monoclinic lithium aluminum sulfide Li5AlS4 in P21/m, No. 11, neutral sulfur monovacancy (site 2 of 3), 40-atom cell, chemical potentials of the pure elements by SevenNet-l3i5 (machine-learned potential) => formation energy E_f 4.08 eV
PbB2ZrO6 in R-3, neutral B interstitial, 30-atom cell, from the pure elements by DFT (r2SCAN) => formation energy E_f 3.73 eV
monoclinic zinc gallium tin nitride ZnGa6SnN8 in Pm, No. 6, neutral zinc-on-gallium antisite (site 5 of 6), 32-atom cell, chemical potentials of the pure elements by r2SCAN+D3(BJ) => formation energy E_f 2.21 eV
rhombohedral ordered PbS0.375Se0.125Te0.5 in R-3m, No. 166, neutral tellurium monovacancy (site 2 of 2), 32-atom cell, chemical potentials of the pure elements by MACE-MPA-0 (machine-learned potential) => formation energy E_f 1.80 eV
tetragonal strontium iridium silicide SrIrSi in P4/nmm, No. 129, neutral hydrogen interstitial defect, 24-atom cell, chemical potentials of the pure elements by DFT (LDA) (remark: doubtful: it includes the strain energy of another functional's geometry) => formation energy E_f -0.67 eV
monoclinic scandium palladium silver oxide Sc3PdAg3O8 in C2/m, No. 12, neutral scandium monovacancy (site 1 of 2), 30-atom cell, chemical potentials of the pure elements by OFR2 (remark: doubtful: it includes the strain energy of another functional's geometry) => formation energy E_f 11.74 eV
orthorhombic ordered Sn0.2Ge0.6Si0.2 in Imm2, No. 44, neutral silicon-on-germanium antisite (site 3 of 6), 30-atom cell, chemical potentials of the pure elements by DFT-PBEsol => formation energy E_f 0.12 eV
tetragonal lanthanum vanadium rhodium arsenide La2VRh3As4 in P-4m2, No. 115, neutral lanthanum monovacancy, 30-atom cell, chemical potentials of the pure elements by MACE-MPA-0 (machine-learned potential) => formation energy E_f 4.04 eV
monoclinic titanium manganese oxide TiMnO4 in P2/c, No. 13, neutral manganese-on-titanium antisite, 24-atom cell, chemical potentials of the pure elements by DFT-PBEsol (remark: not the ground state) => formation energy E_f 4.25 eV
orthorhombic intermetallic TiAu2Zn2 in Cmcm, No. 63, neutral titanium-on-gold antisite (next to 2 Au, 2 Ti and 8 Zn), 30-atom cell, chemical potentials of the pure elements by MACE-MPA-0 (machine-learned potential) (remark: doubtful: it relaxed to a cell whose proportions differ from the given one's by over 8%) => formation energy E_f 0.49 eV
monoclinic Y6Bi2Sb3Te in C2/m, No. 12, neutral yttrium self-interstitial, 36-atom cell, chemical potentials of the pure elements by hybrid DFT (HSE06) (remark: doubtful: it includes the strain energy of another functional's geometry) => formation energy E_f 4.24 eV
tetragonal potassium tetrafluorozincate in I4/mmm, No. 139, neutral oxygen interstitial defect, 35-atom cell, chemical potentials of the pure elements by DFT (r2SCAN) => formation energy E_f 2.48 eV
tetragonal beryllium zinc tin arsenide BeZnSn2As4 in I-42m, No. 121, neutral zinc monovacancy, 32-atom cell, chemical potentials of the pure elements by hybrid DFT (HSE06) (remark: doubtful: it includes the strain energy of another functional's geometry) => formation energy E_f 3.23 eV
tetragonal intermetallic Sr2MgAu3Al4 in P-4m2, No. 115, neutral gold monovacancy (4-fold site), 30-atom cell, chemical potentials of the pure elements by DFT-PBEsol => formation energy E_f 2.52 eV
MgZrPd in P31m, neutral Pd vacancy (9-fold site), 27-atom cell, from the pure elements by PET-OMAD-S (machine-learned potential) => formation energy E_f 2.73 eV
Nb2WMo3 in Cmmm, neutral W vacancy, 36-atom cell, from the pure elements by hybrid DFT (HSE06) (remark: doubtful: it includes the strain energy of another functional's geometry) => formation energy E_f 5.11 eV
Y3ScO in Pm-3m, neutral Sc interstitial, 35-atom cell, from the pure elements by r2SCAN-L (remark: doubtful: it includes the strain energy of another functional's geometry) => formation energy E_f 3.30 eV
tetragonal scandium zinc germanide ScZn2Ge in P4/mmm, No. 123, neutral scandium monovacancy, 32-atom cell, chemical potentials of the pure elements by DFT (LDA) (remark: doubtful: it includes the strain energy of another functional's geometry) => formation energy E_f 3.15 eV
tetragonal intermetallic Y2ScZn in P4mm, No. 99, neutral scandium monovacancy, 32-atom cell, chemical potentials of the pure elements by hybrid DFT (HSE06) (remark: doubtful: it includes the strain energy of another functional's geometry) => formation energy E_f 2.03 eV
monoclinic ZrSnS3Se in C2/m, No. 12, neutral zirconium monovacancy, 24-atom cell, chemical potentials of the pure elements by MACE-MPA-0+D3(BJ) (machine-learned potential) => formation energy E_f 6.95 eV
trigonal ordered Cd0.875Hg0.125Se0.875Te0.125 in P3m1, No. 156, neutral hydrogen interstitial defect, 48-atom cell, chemical potentials of the pure elements by SG4 (remark: doubtful: it includes the strain energy of another functional's geometry) => formation energy E_f 1.50 eV
tetragonal intermetallic Mg2ZrPt3 in P4/mmm, No. 123, neutral platinum monovacancy (next to 8 Mg and 4 Pt), 24-atom cell, chemical potentials of the pure elements by MS-B86bl (remark: doubtful: it includes the strain energy of another functional's geometry) => formation energy E_f 1.70 eV
orthorhombic perovskite lanthanum manganite, neutral lanthanum monovacancy, 40-atom cell, chemical potentials of the pure elements by optPBE-vdW (remark: doubtful: it includes the strain energy of another functional's geometry) => formation energy E_f 6.39 eV
In3Ga4AlAs8 in Amm2, neutral Al-on-In antisite (site 1 of 3), 32-atom cell, from the pure elements by DFT-PBEsol => formation energy E_f -0.56 eV